Computed values

compound; symmetry; theory; magnetic moment [μ_B/atom]
Rb2U3O8(IO3)4; P-1; r²SCAN; 0.0
TaNb5Te4; P4/mmm; r2SCAN+rVV10; 0.0
KHCl2; I4/mcm; r²SCAN; 0.0
Li4AgB2; P-3m1; r2SCAN+rVV10; 0.0